{"compound": "Ag substituting for Cu at the Σ5 (310)[001] symmetric tilt grain boundary in θ-CuAl2", "system": "1.1 solutes per nm² of boundary", "method": "r2SCAN meta-GGA", "remark": "may include another fault beside the boundary", "closest Ag-Cu approach [Å]": 2.46, "closest Ag-Al approach [Å]": 2.63, "Bader partial charge on the Ag solute [e]": -2.05, "Δδn (normal expansion, relative to clean GB) [Å]": 0.05}